First-principles data

SiMe3(NMe2) adsorbed on bare Si0.5Ge0.5(100), with buckled dimers (p(2×2)), coverage 0.82 per nm², intact by r2SCAN+rVV10 (remark: this method missed its lab check; one random arrangement of the alloy) => adsorbate binding energy Eb (more negative = stronger binding) -1.69 eV
W(NtBu)2(NMe2)2 adsorbed on β-Si3N4(0001) with 6.0 OH and 6.0 NH per nm², coverage 0.67 per nm², intact by ωB97M-V//r2SCAN+rVV10 (remark: not checked against measurements; the surface is metastable, as it has a lower form) => adsorbate binding energy Eb (more negative = stronger binding) -1.04 eV
octafluorocyclobutane adsorbed on Ru(0001), with a quarter layer of O in hcp hollows (2×2), coverage 0.99 per nm², intact by vdW-DF2 (remark: not checked against measurements) => adsorbate binding energy Eb (more negative = stronger binding) -0.36 eV
Me2NH on bare Cu(111), coverage 1.14 per nm², intact by RPA@PBEsol//r2SCAN+rVV10 (remark: this method missed its lab check) => adsorbate binding energy Eb (more negative = stronger binding) -0.78 eV
HF on bare low-quartz SiO2(0001) with siloxane bridges, coverage 0.70 per nm², intact by RPA@PBEsol//r2SCAN+rVV10 (remark: not checked against measurements) => adsorbate binding energy Eb (more negative = stronger binding) -0.16 eV
Hacac adsorbed on Co/Si-terminated CoSi(100), Hacac: acetylacetone (enol) by rev-vdW-DF2 (remark: this method missed its lab check) => adsorption energy ΔE_ads (exothermic negative) -1.64 eV, reaction energy to form it from the gases CH4, H2O and H2 3.66 eV
HfCl4 on the wurtzite ZnO (10-10) surface, bare, coverage 0.75 per nm², intact by RPA@PBEsol//r2SCAN+rVV10 (remark: not checked against measurements) => adsorbate binding energy Eb (more negative = stronger binding) -3.68 eV
adsorbed H2S on Si(111):CH3 with every surface Si site bearing one CH3, coverage 0.87 per nm², intact by r2SCAN+rVV10 (remark: not checked against measurements) => adsorbate binding energy Eb (more negative = stronger binding) -0.14 eV
surface-bound SiHF3 on PtSi (011) in the b < a < c axis setting, Si-terminated by r2SCAN+rVV10//rev-vdW-DF2 (remark: the same calculation in rev-vdW-DF2 missed its lab check) => adsorption energy ΔE_ads (exothermic negative) -0.27 eV, reaction energy to form it from the gases HF, SiH4 and H2 -4.42 eV
tricarbonyl(1,3-cyclohexadiene)ruthenium adsorbed on hydroxylated α-Al2O3(0001), with 15.3 bridging OH per nm², coverage 0.73 per nm², intact by RPBE-D3//r2SCAN+rVV10 (remark: not checked against measurements) => adsorbate binding energy Eb (more negative = stronger binding) -0.79 eV
Ir(CH2CHCH2)(CO)3 on H-precovered Ir(211) (5.5 H/nm²), 1.82 nm² cell by rev-vdW-DF2 (remark: this method missed its lab check on clean surfaces; an adsorbed state may be short-lived; only a state on top of the layer, and a chemisorbed one may have been missed; it may split as it lands) => adsorption energy ΔE_ads (exothermic negative) -0.51 eV
EtSH adsorbed on hydroxylated hexagonal La2O3(0001), with 10.0 OH per nm², coverage 0.83 per nm², intact by ωB97M-V//r2SCAN+rVV10 (remark: not checked against measurements; one of several forms of this termination; the surface is metastable, as it has a lower form; at best metastable, as a reacted form is lower in r2SCAN+rVV10) => adsorbate binding energy Eb (more negative = stronger binding) -0.58 eV
MoOCl4 adsorbed on bare monoclinic WO3(001), coverage 0.92 per nm², intact by rev-vdW-DF2//r2SCAN+rVV10 (remark: not checked against measurements) => adsorbate binding energy Eb (more negative = stronger binding) -0.96 eV
Si-terminated hexagonal MoSi2(10-11) with adsorbed O2 by r2SCAN+rVV10//rev-vdW-DF2 (remark: the same calculation in rev-vdW-DF2 missed its lab check) => adsorption energy ΔE_ads (exothermic negative) -2.86 eV, formation energy (reference species: H2O(g), H2(g)) 2.10 eV
hexafluoroacetylacetone (enol) adsorbed on fluorinated monoclinic HfO2(001), with 7.6 bridging F per nm², coverage 0.95 per nm², intact by ωB97M-V//r2SCAN+rVV10 (remark: not checked against measurements; one of several forms of this termination; the surface is metastable, as it has a lower form; at best metastable, as a reacted form is lower in r2SCAN+rVV10) => adsorbate binding energy Eb (more negative = stronger binding) -1.58 eV
SiH3(NMe2) adsorbed on fluorinated monoclinic ZrO2(-111), with 18.0 F per nm², coverage 0.75 per nm², intact by RPBE-D3//r2SCAN+rVV10 (remark: not checked against measurements; the surface is metastable, as it has a lower form; a bond of the surface opens) => adsorbate binding energy Eb (more negative = stronger binding) -0.53 eV